DFT results

crystal & symmetry & system & method & result \\
\hline
HfSnSe4 & P2/m & sheet, 2 layers & rev-vdW-DF2 & electron work function 6.04 eV \\
Al₂MgN₂ & R3̄m & (112̄0) face, 4.5 Å film & HSE06 & conduction band minimum below the vacuum level 3.21 eV \\